Simulation summary

With r2SCAN+rVV10, we obtain for the short-circuited Ru(0001)/Pca2_1-Hf0.5Zr0.5O2(111)/Ru(0001) heterostructure (6 cation planes thick, ordered alloy, hcp Ru strained to fit the film, abrupt single-domain model, polarization counted from cubic fluorite, polarized from bottom to top, with one O vacancy in the outermost layer at the bottom interface, one per 45 Å², neutral cell, planes counted from the interface that the polarization points away from) (remark: not checked against measurements) a N(E_F) in cation plane 1 of 0.12 per eV per cation, a N(E_F) in cation plane 2 of 0.0066 per eV per cation, a N(E_F) in cation plane 3 of 0.00031 per eV per cation, a N(E_F) in cation plane 4 of 0.00039 per eV per cation, a N(E_F) in cation plane 5 of 0.0068 per eV per cation and a N(E_F) in cation plane 6 of 0.14 per eV per cation.
Calculations on a short-circuited metal-insulator-metal stack (metal: Pt(111), insulator: wurtzite Al0.67Sc0.33N(0001)) (8 cation planes thick, ordered alloy with zigzag chains of the rarer cation, fcc Pt strained to fit the film, abrupt single-domain model, with Mg in place of all the outermost cations at its top interface, polarized toward the top interface, polarity named as it started, planes counted from the interface that the polarization points away from) with r2SCAN+rVV10 (remark: not checked against measurements; the film didn't stay uniform, so its phase and any polarization are only the starting ones) yield a N(E_F) in cation plane 1 of 0.020 per eV per cation, a N(E_F) in cation plane 2 of 0.0028 per eV per cation, a N(E_F) in cation plane 3 of 0.00032 per eV per cation, a N(E_F) in cation plane 4 of 6e-05 per eV per cation, a N(E_F) in cation plane 5 of 0.00013 per eV per cation and a N(E_F) in cation plane 6 of 0.00028 per eV per cation.
Calculations on a wurtzite-type GaN(0001) capacitor with Ti-terminated TiC(111) electrodes at zero bias (8 cation layers, rock-salt TiC strained to match the film, abrupt interfaces, single domain, layers numbered along the polarization direction) with r2SCAN+rVV10 (remark: not checked against measurements) yield a N(E_F) in cation plane 1 of 0.010 per eV per cation, a N(E_F) in cation plane 2 of 0.00066 per eV per cation, a N(E_F) in cation plane 3 of 0.00012 per eV per cation, a N(E_F) in cation plane 4 of 2.7e-05 per eV per cation, a N(E_F) in cation plane 5 of 0.00013 per eV per cation and a N(E_F) in cation plane 6 of 0.00087 per eV per cation.
With r2SCAN+rVV10, we obtain for the short-circuited Mo(110)/Pca2_1-Hf0.5Zr0.5O2(001)/Mo(110) heterostructure (8 cation planes thick, ordered alloy, bcc Mo strained to fit the film, abrupt single-domain model, polarization counted from cubic fluorite, with Ta in place of all the outermost cations and 1/2 O added for each outermost cation at its top interface, polarized away from the top interface, planes counted from the interface that the polarization points away from) (remark: not checked against measurements) a N(E_F) in cation plane 1 of 0.13 per eV per cation, a N(E_F) in cation plane 2 of 0.0055 per eV per cation, a N(E_F) in cation plane 3 of 0.00023 per eV per cation, a N(E_F) in cation plane 4 of 1.9e-05 per eV per cation, a N(E_F) in cation plane 5 of 3.6e-05 per eV per cation and a N(E_F) in cation plane 6 of 0.00052 per eV per cation.